{"formula": "hexagonal As2Ba2CuLi", "sg": "P-6m2", "xc": "DFT (PBE)", "ρ [g/cm3]": 5.21, "energy above the lowest-energy combination of other phases [meV atom⁻¹]": 22, "atomization energy per atom [eV/atom]": 3.34}
{"formula": "hexagonal GaLiSn", "sg": "P-6m2", "xc": "r2SCAN meta-GGA", "ρ [g/cm3]": 5.17, "atomization energy per atom [eV/atom]": 2.83, "density of states at the Fermi energy [per eV per atom]": 0.09}
{"formula": "rhombohedral Ga2Te3Tl2", "sg": "R-3m", "xc": "DFT (PBEsol)", "ρ [g/cm3]": 6.93, "density of states at the Fermi energy [per eV per atom]": 0.17}
{"formula": "trigonal B2BeN2", "sg": "P3m1", "xc": "r2SCAN meta-GGA", "ρ [g/cm3]": 3.01, "energy above the lowest-energy combination of other phases [meV atom⁻¹]": 494, "atomization energy per atom [eV/atom]": 5.79}
{"formula": "rhombohedral H4K4O", "sg": "R3m", "xc": "rev-vdW-DF2", "ρ [g/cm3]": 1.64, "energy above the lowest-energy combination of other phases [meV atom⁻¹]": 15}
{"formula": "trigonal lithium hexafluoromanganate(IV) (Li2MnF6)", "sg": "P321", "xc": "r2SCAN+U", "ρ [g/cm3]": 3.30, "energy above the lowest-energy combination of other phases [meV atom⁻¹]": -81}
{"formula": "Li2SrCu2As2", "sg": "R-3m", "xc": "DFT (PBEsol)", "ρ [g/cm3]": 5.20, "density of states at the Fermi energy [per eV per atom]": 0.17}
{"formula": "Y2PPo", "sg": "R-3m", "xc": "r2SCAN+rVV10", "ρ [g/cm3]": 6.51, "energy above the lowest-energy combination of other phases [meV atom⁻¹]": -30, "atomization energy per atom [eV/atom]": 5.31, "density of states at the Fermi energy [per eV per atom]": 0.40}
{"formula": "triclinic La3Li3O12W2", "sg": "P1", "xc": "r2SCAN meta-GGA", "ρ [g/cm3]": 6.75, "energy above the lowest-energy combination of other phases [meV atom⁻¹]": 47, "atomization energy per atom [eV/atom]": 6.27}
{"formula": "monoclinic CoKNi2O6", "sg": "C2/m", "xc": "r2SCAN+U", "ρ [g/cm3]": 4.03, "energy above the lowest-energy combination of other phases [meV atom⁻¹]": -39}
{"formula": "rhombohedral Ag3IrNb2S6", "sg": "R-3m", "xc": "r2SCAN+rVV10", "ρ [g/cm3]": 6.47, "energy above the lowest-energy combination of other phases [meV atom⁻¹]": 33, "atomization energy per atom [eV/atom]": 4.83}
{"formula": "monoclinic ordered SnPBr0.5Cl0.5", "sg": "P21", "xc": "r2SCAN+rVV10", "ρ [g/cm3]": 4.30, "atomization energy per atom [eV/atom]": 3.28}
{"formula": "tetragonal MgPo6Te2", "sg": "P4/nmm", "xc": "r2SCAN meta-GGA", "ρ [g/cm3]": 7.57, "energy above the lowest-energy combination of other phases [meV atom⁻¹]": 84, "atomization energy per atom [eV/atom]": 2.31, "density of states at the Fermi energy [per eV per atom]": 0.38}
{"formula": "tetragonal protactinium diantimonide (PaSb2)", "sg": "P4/nmm", "xc": "r2SCAN meta-GGA", "ρ [g/cm3]": 9.51, "energy above the lowest-energy combination of other phases [meV atom⁻¹]": -119, "atomization energy per atom [eV/atom]": 4.45, "density of states at the Fermi energy [per eV per atom]": 0.86}
{"formula": "hemimorphite (Zn4Si2O7(OH)2·H2O)", "xc": "r2SCAN meta-GGA", "ρ [g/cm3]": 3.48, "energy above the lowest-energy combination of other phases [meV atom⁻¹]": 14, "atomization energy per atom [eV/atom]": 4.53, "expt.": "density 3.484 g/cm³ (hemimorphite, X-ray density from cell)"}
{"formula": "hexagonal HgNaPb", "sg": "P-6m2", "xc": "r2SCAN meta-GGA", "ρ [g/cm3]": 8.67, "atomization energy per atom [eV/atom]": 1.65, "density of states at the Fermi energy [per eV per atom]": 0.377}